Calculated properties

compound  space group  system  method  remark  result
rhombohedral copper(I) nitrate  R-3c  -  DFT-r2SCAN  -  lowest optical phonon frequency at Γ (imaginary shown as negative) 108.2 cm⁻¹; average κ_L at 300 K 1.492 W m⁻¹ K⁻¹; κ_lat ⊥ c at 300 K 1.519 W m⁻¹ K⁻¹; lattice thermal conductivity parallel to c (300 K) 1.437 W m⁻¹ K⁻¹; lattice thermal conductivity (κ_xx + κ_yy + κ_zz)/3 at 300 K with one isotope per element 1.499 W m⁻¹ K⁻¹
Cs2AgAuTe2  P-6m2  -  DFT-HSE06  -  cell volume per atom 37.6 Å³ per atom
monoclinic CoC2N2SeS  Cm  -  r²SCAN+rVV10  -  maximum site-projected spin moment 2.456 μB
CsSbSe2  R3m  -  PET-OMat-S (machine-learned potential)  -  formation energy -0.66 eV per atom
orthorhombic strontium orthogermanate  Ama2  -  SevenNet-l3i5 (machine-learned potential)  -  formation energy -2.48 eV per atom
triclinic RbAsCl3F  P1  -  DFT-HSE06  -  cell volume per atom 32.2 Å³ per atom
wolframite nickel tungstate  -  under biaxial strain of +1% in the (001) plane  SevenNet-0 (machine-learned potential)  not the ground state  strain energy E_s 1.450 meV/atom; average of the two in-plane principal stresses (tension taken as positive) 2.053 GPa
cubic MgY3O  Pm-3m  -  PBEsol+SOC  -  N(E) within ~0.4 eV of E_F 0.729 states/eV per atom